Formula; Case; Theory; Remark; Interlayer relaxation between cation layers 7 and 8 relative to the bulk (numbered from the positive polar surface) [%]
freestanding HfO2 membrane with (011) faces and 8 cation layers, derived from the polar oIII polymorph (Pca2_1); polar c axis, coverage of 1 HF per 37 Å² on each face; r2SCAN+rVV10; "not checked against measurements; it may have no barrier to the lower form; only metastable"; -11.0
a free-standing (011) film of 8 cation layers cut from polar orthorhombic (Pca21) Hf0.5Zr0.5O2; polar axis c, Hf and Zr in alternate planes, with 1 × (F⁻ added on the positive face and H⁺ added on the negative face) per 37 Å² cell; r2SCAN+rVV10; not checked against measurements; -9.5
freestanding ZrO2 membrane with (111) faces and 8 cation layers, derived from the polar oIII polymorph (Pca2_1); polarization axis c, lattice free to relax in plane, areas based on the as-cleaved geometry, adsorbate-free; r2SCAN+rVV10; this method missed its lab check; 0.6